DFT results

a hexagonal Pr(0001) contact on scheelite-type CaZnF4(112) was studied in r2SCAN+rVV10 with HSE06 band edges (remark: this method failed a lab check: a barrier's change between two metals on one substrate; 4f levels left out), where its Schottky barrier to the conduction band equals 0.43 eV and its Schottky barrier to the valence band equals 7.39 eV.
Within r2SCAN+rVV10 with HSE06 band edges, the Ir(111)/monolayer GaSe junction (remark: this method failed a lab check: a barrier's change between two contacts, against spectra) is found to have a Schottky barrier to the conduction band of 0.985 eV and a Schottky barrier to the valence band of 2.003 eV.
the PdGa5–AlGaN2(10-10) interface was studied in r2SCAN with HSE06 band edges (remark: this method failed its lab check), where its Schottky barrier to the conduction band equals 1.95 eV and its Schottky barrier to the valence band equals 2.23 eV.
Within r2SCAN+rVV10 with HSE06 band edges, a TiSi2(010) (Cmcm) contact on tetragonal SrO2(001) (remark: this method failed a lab check: a barrier's change between two metals on one substrate) is found to have a Schottky barrier to the conduction band of 3.85 eV and a Schottky barrier to the valence band of 0.85 eV.